Simulation summary

Within r2SCAN on HSE06 geometries, a Zn atom occupying a Sn lattice site in rutile SnO<sub>2</sub> [P4<sub>2</sub>/mnm, #136] (charge +1, spin 3/2, about Cs symmetry, nucleus: O with 2 Sn at 2.15 to 2.16 Å and 1 Zn at 2.36 Å, with the most spin, mean of 2 alike) (remark: a lower, rearranged state exists) is found to have a C<sub>Q</sub>(¹⁷O) of -12.6 MHz and an integrated spin magnetization in the atom's Voronoi volume of 0.852 electrons.
the reaction Rh(MeCp)(chd)* + O* → Rh(chd)* + cyclo[C(CH3)(O)CHCHCHCH]* on Rh(111) precovered with 7.6 O per nm² (1.57 nm² cell, chd: 1,3-cyclohexadiene) was studied in harmonic transition-state theory on optB88-vdW//rev-vdW-DF2 (remark: the same calculation in rev-vdW-DF2 missed its lab check on clean surfaces' barriers; includes a transfer of charge that depends on the cell, and is probably overstated; the layer has a lower arrangement that the search missed; the barrier may be too high, as the path starts above the reactants' lowest state; the layer rearranges into a higher form than its reference, and a lower one may exist; the search may have missed a lower arrangement of the layer; the path may rise further; only an estimate, as no saddle converged; may be too fast, as any rise to the separated fragments isn't counted), where its log10 of the site-normalized forward rate constant in s⁻¹ at unit coverages, 200 °C equals -9.1, its log10 of the site-normalized forward rate constant in s⁻¹ at unit coverages, 300 °C equals -5.5 and its log10 of the site-normalized forward rate constant in s⁻¹ at unit coverages, 400 °C equals -3.0.
Within ωB97M-V with measured sublimation enthalpies and rev-vdW-DF2's formation energy of the solid, the reaction TiCpCl3(g) + 3/2 Si2H6(g) → TiSi2(s) + CpH(g) + SiCl2(g) + 7/2 H2(g) + HCl(g) (remark: this method missed its lab check) is found to have a reaction enthalpy at 298 K of 1.52 eV.
A pair made of a N atom occupying an O lattice site and a Hf atom occupying an Al lattice site in rhombohedral LaAlO<sub>3</sub> [R-3c, #167] (charge 0, atom: Hf with 1 N at 1.98 Å and 5 O at 2.03 to 2.09 Å, part of the defect) was studied in PBEsol ΔSCF on r2SCAN geometries (remark: such values missed their lab check, which had only other elements; the frozen core may make Hf's shifts 10 to 20% too large), where its Hf 4f XPS chemical shift vs. Hf on the Al site (q = +1) equals -0.79 eV.
Within rev-vdW-DF2//r2SCAN+rVV10, the etch step *TiCl + *O + HF(g) + H2O(g) → *TiCl-F + *O-H + H2O(g) (HF splitting its H-F bond over TiCl and O, with H2O as the proton's relay) on rutile TiO<sub>2</sub>(110) slab chlorinated to 2.6 terminal Cl and 2.6 bridging Cl per square nanometer (A = 1.15 nm² per surface cell) (remark: not checked against measurements; includes the strain of a crowded layer; sensitive to the slab's thickness) is found to have a co-adsorption energy of both molecules before reaction (negative if bound) of -1.82 eV.
the reaction Hf(NH)Cl2* → Hf(NH)Cl* + Cl* on Hf/N-terminated HfN(100) was studied in rev-vdW-DF2 (remark: this method puts whole depositions too far uphill), where its ΔE of reaction with adsorbates at infinite separation equals -0.03 eV.
Within DFT (r2SCAN), La impurity in Ru-Al compound RuAl [Pm-3m, #221] (chemical potentials bounded by the elemental phases or spontaneous vacancy formation, competing compounds not considered) (remark: this method missed its lab check; this route is in doubt) is found to have an equilibrium E<sub>a</sub> for Ru-vacancy-assisted diffusion from the ground-state site, Ru-rich of 5.04 eV, an activation energy for Al-vacancy-mediated diffusion at equilibrium under Ru-rich conditions, referenced to the most stable site of 5.29 eV, an activation energy for Ru-vacancy-mediated diffusion at equilibrium under Al-rich conditions, referenced to the most stable site of 2.27 eV and an equilibrium E<sub>a</sub> for Al-vacancy-assisted diffusion from the ground-state site, Al-rich of 8.22 eV.
Within PBE0-D3(BJ)//ωB97X-D3(BJ), the insertion reaction Nb(CH<sub>3</sub>)<sub>3</sub>Cl<sub>2</sub> + SiCl<sub>2</sub> → Nb(SiCl<sub>2</sub>CH<sub>3</sub>)(CH<sub>3</sub>)<sub>2</sub>Cl<sub>2</sub> in the gas phase (remark: the same calculation in ωB97M-V missed its lab check on transition metals' reaction enthalpies) is found to have an enthalpy change from reactants to products at 298 K of -192.8 kJ/mol.
Within r2SCAN+rVV10, the band of the bend of OH bonded to Ga and W (the lower in wavenumber of 2 such; one mode per cell) at the reacting site before the step O-WF5* + H2O → O-WF4(OH)* + HF (earlier: WF6 binds at O-H and loses F as HF) on amorphous InGaZnO4 with 6.9 OH per nm² (1.2 nm² cell) (remark: not checked against measurements; one small patch, and a learned potential made the glass) is found to have an infrared intensity I<sub>⊥</sub> (per cell, field perpendicular to the surface plane) of 15 km/mol.
A surface Cl atom (bonded to Si of the adsorbate; 1.7 Å above the adsorbate-free surface's top heavy atom) beside reacted SiF2 (turned into ClF2Si (with Cl from the slab, on Si)) on Si(100)-(2×1), with one Cl on each dimer atom (coverage 0.85 per nm²) was studied in r2SCAN ΔSCF on r2SCAN+rVV10 geometries (remark: its lab check passed, but had no case like this; other products may be lower), where its Cl 2p3/2 BE (vs. E<sub>vac</sub> of the adsorbate-free surface, one-point calibration to experiment) equals 205.33 eV.
one Cl atom on free-standing monolayer h-BN with a mono-H-terminated tetravacancy (one N and its three neighbours removed, 6 terminated rim atoms) (saddle-point configuration for penetration) was studied in r2SCAN+rVV10, where its highest harmonic wavenumber of the guest with the sheet frozen equals 261 cm^-1 and its 2nd largest harmonic wavenumber from the guest-only partial Hessian (sheet frozen) equals 216 cm^-1.
Within r2SCAN+rVV10, a surface O atom (bonded to 2 Ga, and to Ti of the adsorbate; 0.1 Å above the adsorbate-free surface's top heavy atom) beside the adsorbed product of the step TiCl4 → TiCl3* + Cl* on clean β-Ga<sub>2</sub>O<sub>3</sub>(010) surface (θ = 0.73 nm⁻²) (remark: the surface is metastable, as it has a lower form; the product may have lower forms) is found to have an O-Ga bond length (min) of 1.91 Å, a largest bonded O–Ga distance of 2.04 Å and a surface–adsorbate O–Ti bond length of 1.88 Å.
Within PBEsol on HSE06 geometries, a pair made of a Ca atom occupying a Ga lattice site and a B atom occupying a Ga lattice site in wurtzite GaN (spin-1/2 center with charge 0, near-Cs symmetry) is found to have a spin population summed over all B atoms of 0.00 electrons, a spin population summed over all Ca atoms of 0.00 electrons, a spin population summed over all Ga atoms of 0.00 electrons and a spin population summed over all N atoms of 1.00 electrons.
TaSi<sub>2</sub> (tantalum silicide) [P6<sub>2</sub>22, #180] (C40, [-12-10](0001) shear, all other σ<sub>ij</sub> = 0) was studied in DFT (r2SCAN), where its deformation energy (24.5% strain in shear) equals 295.0 meV/atom.
Within optB88-vdW, BN [P6<sub>3</sub>/mmc, #194] (layered hexagonal structure, uniaxial tension along [10-10], other stresses relaxed) (remark: not checked against measurements) is found to have an engineering strain at the peak of the tensile stress–strain curve of 17.5 %.
A Ta atom occupying an Al lattice site in InAl<sub>3</sub>As<sub>4</sub> (indium aluminum arsenide) [P-43m, #215] (atomically ordered alloy, each species in equilibrium with its pure elemental phase) was studied in rev-vdW-DF2 with HSE06 band edges (remark: not checked against measurements), where its formation energy (E<sub>F</sub> = E<sub>g</sub>/2) equals 2.96 eV and its preferred defect charge q with the electron chemical potential at mid-gap equals 1 e.
Within hybrid DFT (HSE06), the Au interstitial in cubic La<sub>2</sub>O<sub>3</sub> (remark: this charge state isn't settled) is found to have a shortest Au–O separation, defect charge +5 of 2.03 Å, a shortest Au–O separation, defect charge +3 of 2.03 Å, a shortest Au–O separation, defect charge +1 of 1.98 Å and a shortest Au–O separation, defect charge -3 of 2.53 Å.
Within DFT (r2SCAN), an O vacancy near the interface of SiO2 on Si0.5Ge0.5(001) strained to Si (0.1 Å into the amorphous SiO2 from interface 1, total charge +1, reaction: among the atoms of Si-H-Si, a step that breaks Si-H and forms Si-Si and O-H) (remark: one path at one site in one model; a more direct path may be much lower; more than one step, with one saddle converged; only H's modes are counted; not checked against measurements) is found to have a zero-point energy of the transition state minus that of the reactant state, with hydrogen of -0.102 eV, a zero-point vibrational energy (ZPVE) correction to the forward barrier height, deuterium case of -0.072 eV, a zero-point shift of the backward barrier, protium of -0.183 eV, a zero-point energy correction to the reverse barrier for deuterium of -0.129 eV, a ΔZPE of reaction for H of 0.080 eV and a reaction ZPE change, products minus reactants, with D of 0.057 eV.
InGaZnO4 (R3m) with Ta on 11.1% of the Zn sites (1.4×10²¹ cm⁻³) (crystal with Ga and Zn in separate layers, periodic array of neutral dopants, at the undoped r2SCAN lattice, site symmetry m, no spin-orbit coupling) was studied in HSE06 on r2SCAN geometries (remark: not checked against measurements; another form is close in energy, and other methods may prefer it; unreliable, as the coarse k-mesh may polarize the carriers falsely), where its E<sub>v</sub>(minority spin) − E<sub>v</sub>(majority spin) equals 0.003 eV and its exchange splitting of the conduction band minimum (minority minus majority spin) equals 0.030 eV.
A Ga atom (bonded to 4 O; 2.33 Å from the defect) at an O vacancy holding two H (charge +2; as one H on metal and a hydroxyl; the missing O was bonded to 1 Ga and 3 Zn; nearest metals Zn at 1.9 Å, Zn at 2.0 Å, Zn at 2.3 Å, Ga at 3.1 Å and Zn at 3.4 Å) in amorphous In-Ga-Zn-O (In:Ga:Zn = 2:1:3) was studied in LAK on r2SCAN geometries (remark: such values missed their lab check; a learned potential made the glass), where its ⁷¹Ga quadrupolar coupling constant C_Q equals -19.6 MHz.
the O interstitial near the amorphous SiO<sub>2</sub>/monolayer MoS<sub>2</sub> interface (d = 7.8 Å into a-SiO<sub>2</sub> (interface 2), coordination 1 O + 1 Si for charge 0 and 2 Si for charge -2) was studied in HSE06+D3(BJ) (remark: one site in one model; a metastable level; this method missed its lab check), where its -1/-2 trap level above the valence band edge of amorphous SiO<sub>2</sub> equals 3.56 eV and its conduction band minimum of amorphous SiO<sub>2</sub> minus the (-1/-2) charge transition level equals 3.91 eV.
A pair made of a Hf atom occupying a Zr lattice site and a Ge atom occupying a Zr lattice site in monoclinic ZrO<sub>2</sub> (charge +1, spin 1/2, about C1 symmetry, nucleus: Ge with 6 O at 1.85 to 2.15 Å, part of the defect, 2.88 Å from the atom with the most spin) was studied in PBEsol on HSE06 geometries (remark: the isotropic part lacks core polarization), where its ⁷³Ge Fermi contact hyperfine interaction equals 0.58 MHz and its ⁷³Ge dipolar hyperfine constant T (A∥ = a<sub>iso</sub> + 2T) equals -0.09 MHz.
a regular Al-O bond near the interface of SiO2 on the polar faces of Al0.25Ga0.75N (0.1 Å into the amorphous SiO2 from interface 1, the metal face, (0001), of Al0.25Ga0.75N against SiO2, total charge 0, reaction: Al-O + H2 → Al-H + H-O) was studied in RPBE (remark: one path at one site in one model; not checked against measurements), where its ΔE<sub>TS</sub> vs. neutral site + H<sub>2</sub>(g) equals 1.24 eV and its ΔE<sub>FS</sub> vs. neutral site + H<sub>2</sub>(g) equals 1.20 eV.
Ca-doped layered hexagonal ZnO (8.33% of cation sites, layers held flat) (epitaxially strained to the (0001) plane of the wurtzite phase at 0% biaxial strain, single Zn<sub>44</sub>Ca<sub>4</sub>O<sub>48</sub> SQS) was studied in HSE06 on r2SCAN+rVV10 geometries (remark: this method missed its lab check), where its calculated E<sub>gap</sub> (counting any defect levels) equals 3.09 eV.
The band of the rock of CH3 bonded to C (mixed with the twist of CH2 bonded to C and Si; one mode per cell) at the reacting site after the step N-H* + Si(nPr)(OMe)3 → N-Si(nPr)(OMe)2* + MeOH on β-Si<sub>3</sub>N<sub>4</sub>(0001) with surface densities of 6.0 nm⁻² for NH<sub>2</sub> and 6.0 nm⁻² for NH (A<sub>cell</sub> = 1.5 nm²) was studied in r2SCAN+rVV10 (remark: such values missed their lab check in r2SCAN+rVV10; the product may have lower forms), where its harmonic vibrational frequency equals 1235 cm^-1 and its harmonic wavenumber ν̃ of the deuterated analogue (D instead of H) equals 1004 cm^-1.
An O atom (bonded to 4 In; 3.61 Å from the defect) at an O vacancy holding one H (charge +1; as H on metal; the missing O was bonded to 3 In; nearest metals In at 2.1 Å, In at 2.3 Å, In at 2.5 Å, In at 3.1 Å and In at 3.2 Å) in amorphous In-Ga-Zn oxide (In:Ga:Zn = 4:1:1) was studied in LAK on r2SCAN geometries (remark: such values missed their lab check; a learned potential made the glass), where its NQCC C_Q for ¹⁷O equals -2.06 MHz.
An O atom (bonded to 1 In, 1 Ga and 2 Zn; 3.36 Å from the defect) at an O vacancy holding one H (charge +1; as H on metal; the missing O was bonded to 2 In and 2 Zn; nearest metals Zn at 1.9 Å, Zn at 2.0 Å, In at 2.2 Å, In at 2.4 Å and Ga at 3.3 Å) in amorphous In-Ga-Zn-O (In:Ga:Zn = 5:1:3) was studied in HSE06 on r2SCAN geometries (remark: such values missed their lab check; a learned potential made the glass), where its NQCC C_Q for ¹⁷O equals -1.31 MHz.
Y2O3 [Ia-3] (bixbyite-type structure, in tension along [100], other stresses relaxed) was studied in HSE06 on r2SCAN geometries (remark: the same calculation in r2SCAN missed its lab check; in r2SCAN an instability sets in before the peak), where its theoretical tensile strength (estimated at the strain of the r2SCAN stress peak) equals 39.6 GPa.
The etch step *Mo + *OH + HBr(g) → *Mo-Br + H2O(g) (HBr turning OH into H2O; once the site has reacted with 1 HBr) on O-precovered Mo(110) (θ_O = 0.5 ML, threefold hollow, 2×1) (A = 1.12 nm² per surface cell) was studied in rev-vdW-DF2//r2SCAN+rVV10 (remark: not checked against measurements; other bonds change too), where its energy of reaction at the most favorable site found, from isolated reactants to desorbed products equals -0.80 eV.
Within G0W0@r2SCAN + r2SCAN+rVV10 relaxation energies, a Ti atom occupying a Bi lattice site in BiSbTe<sub>3</sub> [P2/m, #10] (chemically ordered alloy) (remark: an unsure finite-size correction; spin-orbit coupling matters here, and is left out; less sure for a partly filled d or f shell; not converged with the cell's size; not checked against measurements) is found to have a transition level ε(+/0) measured from the VBM of 0.49 eV.
Within DFT (r2SCAN), an O atom (bonded to 2 In and 2 Ga; to 1 In and 2 Ga without the defect; 3.60 Å from the defect) at interstitial H (charge +1; as a hydroxyl; nearest metals Ga at 2.5 Å, Ga at 2.6 Å, Ga at 2.6 Å, Zn at 2.7 Å and In at 2.8 Å) in amorphous In-Ga-Zn-O (In:Ga:Zn = 2:3:1) (remark: not checked against measurements; a learned potential made the glass; without the cell's charged background, about 0.2 eV higher per unit of positive charge; with the core hole its sign may differ) is found to have an initial-state ΔBE(O 1s) vs. the O mean in the defect-free film of 0.34 eV and an initial-state O 1s core-level shift (CLS) from the same atom's binding energy in the pristine structure of 0.40 eV.
Within r2SCAN on r2SCAN+rVV10 geometries, a surface O atom (bonded to H and Al, and to Si of the adsorbate; donating an H bond to O; level with the adsorbate-free surface's top heavy atom; one of 2 alike) beside intact adsorbed SiCl4 on (10-10)-oriented AlN whose outermost Al atoms each carry one OH and whose outermost N atoms each carry one H (θ = 1.08 nm⁻²) (remark: the surface is metastable, as it has a lower form; at best metastable, as a reacted form is lower) is found to have a ground-state Bader charge of O of -1.54 e and a final-state partial charge on O from Bader analysis, including the charge of the core hole of -0.95 e.